DFT results

SrRhZn(110) slab (Pnma, No. 62), 7.7 Å film by PBEsol -> WF 2.99 eV